Simulation summary

Within harmonic transition-state theory on RPBE//rev-vdW-DF2, the reaction Ni(CH3CH(CH2)CH3)Cl* → Ni(CH3C(CH2)CH3)Cl* + H* on Al-terminated NiAl(100) (remark: the barrier may be too low, as DFT didn't follow the whole path) is found to have a log10(k1/s⁻¹), forward step, T = 200 °C of 9.5, a log10(k1/s⁻¹), forward step, T = 300 °C of 10.1 and a log10(k1/s⁻¹), forward step, T = 400 °C of 10.5.